Simulation summary

r²SCAN run on Tl5Ag3(P2S6)2 [C2/c] finished: ε_∞ (r2SCAN) = 6.52